Tl2GeSe3 (P-1) was studied in DD-r2SCANH with spin-orbit coupling, where its calculated band gap equals 1.93 eV. As measured, it has a band gap of 1.7 eV (triclinic).
Within r2SCAN, the (110) face of praseodymium holmium oxide Pr3HoO6 (Ia-3) is found to have a surface energy per unit area of 1.13 J m-2.